Within r2SCAN+U, rhombohedral MnCrTiP3O12 [R3c] (T/K = 600) is found to have a median free path (heat carriers) of 16 nm, a median speed (heat carriers) of 3.8 km/s and a median lifetime (heat carriers) of 3.5 ps.

Within DFT-r2SCAN, Co(IO3)2 [P21] (at 300 K) is found to have a median free path (heat carriers) of 21 nm, a median speed (heat carriers) of 2.2 km/s and a median lifetime (heat carriers) of 8.9 ps.

Within DFT-r2SCAN, orthorhombic InY3O6 [Cmc21] (T/K = 600) is found to have a median free path (heat carriers) of 6.2 nm, a median speed (heat carriers) of 2.5 km/s and a median lifetime (heat carriers) of 2.3 ps.

Within DFT-r2SCAN, rhombohedral Al3O7P [R3m] (T/K = 300) is found to have a median free path (heat carriers) of 49 nm, a median speed (heat carriers) of 4.6 km/s and a median lifetime (heat carriers) of 8.8 ps.

monoclinic CuTlAsO4 [C2/c] (T/K = 600) was studied in DFT-r2SCAN, where its median free path (heat carriers) equals 1.3 nm, its median speed (heat carriers) equals 1.4 km/s and its median lifetime (heat carriers) equals 1.4 ps.

Within DFT-r2SCAN, tetragonal Be2Nd2SiO7 [P-421m] (T/K = 600) is found to have a median free path (heat carriers) of 33 nm, a median speed (heat carriers) of 3.6 km/s and a median lifetime (heat carriers) of 8.2 ps.

orthorhombic TaBa3As3O [Pnma] (T/K = 600) was studied in r2SCAN+rVV10, where its median free path (heat carriers) equals 11 nm, its median speed (heat carriers) equals 1.7 km/s and its median lifetime (heat carriers) equals 5.9 ps.

L10 PdFe (T/K = 600) was studied in DFT-r2SCAN, where its median free path (heat carriers) equals 4.1 nm, its median speed (heat carriers) equals 2.7 km/s and its median lifetime (heat carriers) equals 1.5 ps.

trigonal BiTeI [P3m1] (T/K = 600) was studied in r2SCAN+rVV10, where its median free path (heat carriers) equals 10 nm, its median speed (heat carriers) equals 1.2 km/s and its median lifetime (heat carriers) equals 7.6 ps.

Within r2SCAN+U, orthorhombic FeNdO3 (T/K = 300) is found to have a median free path (heat carriers) of 55 nm, a median speed (heat carriers) of 3.1 km/s and a median lifetime (heat carriers) of 17 ps.

Within r2SCAN+rVV10, orthorhombic AlKBr4 [Pnna] (T/K = 300) is found to have a median free path (heat carriers) of 4.9 nm, a median speed (heat carriers) of 1.1 km/s and a median lifetime (heat carriers) of 4.1 ps.

Within r2SCAN+rVV10, BaLa2MnSe5 [I4/mcm] (at 600 K) is found to have a median free path (heat carriers) of 5.5 nm, a median speed (heat carriers) of 1.9 km/s and a median lifetime (heat carriers) of 3.1 ps.